| Compound | Case | Method | Result | observed |
|---|---|---|---|---|
| cubic Li₃Sb | - | PBE0 | calculated band gap 1.69 eV | band gap = 1.25 eV (β) |
| As₂CdS₆Sn | atomically thin sheet, on the lattice of CdP2SnS6 | r²SCAN | electron affinity 4.46 eV | - |